* YSH (space group P-6m2), ε_biax = -1.6% in the (11-20) plane: HSE06 computed smallest direct gap 2.927 eV
* ordered Ca0.25Sr0.75S (space group P4/mmm): r²SCAN formation energy -2.47 eV per atom
* NbTiBa2O6 (space group Fm-3m): PBEsol formation energy -3.12 eV per atom
* Al4NAs2P (space group R3m): MS-B86bl volume 19.3 Å³ per atom
* PdPt (space group P-6m2): r²SCAN (remark: without LO-TO splitting) highest zone-center phonon frequency 199 cm⁻¹
* Sn2InCu6Rh3 (space group C2/m), +4.5% shear deformation between [010] and [100]: HISS computed band gap 0.00 eV
* RhCaSi5 (space group P4/mmm): HSE06 (remark: without LO-TO splitting) highest zone-center phonon frequency 347 cm⁻¹
* Tl3TeBr (space group C2/m): PBEsol0 computed band gap 1.30 eV
* SnZrRa2O6 (space group Fm-3m), +2% (001) biaxial strain, out-of-plane dimension fixed: HSE06+BSE refractive index at 589 nm with excitons 2.217
* W2NbTiN4 (space group Pmm2): PBEsol+DMFT largest lasting moment of a d shell in the paramagnet 0.081 μB, largest instantaneous moment of a d shell 1.571 μB, mass enhancement of the quasiparticles 1.036
* CuPtHf4 (space group P4/mmm): r²SCAN density of states within about 0.2 eV of the Fermi level 0.576 states/eV per atom
* Sn2Rh (space group Fm-3m): vdW-DF2 (remark: without LO-TO splitting) highest zone-center phonon frequency 120 cm⁻¹
* Ni2LaCaSi4 (space group Amm2), ε_biax = +2% in the (100) plane: HSE06 density of states within about 0.2 eV of the Fermi level 0.320 states/eV per atom, energy relative to the unstrained cell 8.834 meV/atom, mean in-plane stress, positive in tension 3.762 GPa
* Y2SSe2 (space group Immm), ε_biax = +1.5% in the (100) plane: MS2 computed band gap 1.48 eV
* ordered Mg0.2Hg0.6Zn0.2Te (space group R3m), external pressure of 4.5 GPa: HISS volume 30.5 Å³ per atom
* ordered Ba0.75Sr0.25Sn2 (space group Pmn2_1): HSE06 volume 36.0 Å³ per atom
* Zn5CdMgTe7 (space group R3m): MACE-MPA-0 (machine-learned potential) lowest optical phonon at the zone centre (negative if imaginary) 19.49 cm⁻¹
* InLiS2 (space group P3m1): SOGGA (remark: doubtful) hole mass (harmonic mean over directions) 0.641 m_e
* SnAgSb2 (space group Cmmm): HISS mean Fermi velocity 9.380 10⁵ m/s
* Al3CoTa2 (space group R-3m), external pressure of 7.5 GPa: EAM (force field) (remark: doubtful: it relaxed to a cell whose proportions differ from the given one's by over 8%) volume 15.1 Å³ per atom
* PbAg2SrCl6 (space group R-3), external pressure of 3 GPa: PBEsol volume 25.2 Å³ per atom
* LiFeSn2O6 (space group R3): OFR2 (remark: not the ground state) volume 11.1 Å³ per atom
* TiAg2BaF8 (space group P2/m), external pressure of 2 GPa: r²SCAN longest distance from Ba to its first shell of neighbours 2.730 Å, change in volume -5.107 %
* ZrGeO4 (space group I-4m2): PET-OMat-S+D3(BJ) (machine-learned potential) shear modulus (Hill average) 49.67 GPa, Young's modulus (Hill average) 136.1 GPa, elastic constant C11 293.9 GPa, elastic constant C12 102.8 GPa, elastic constant C13 134.8 GPa, elastic constant C33 236.8 GPa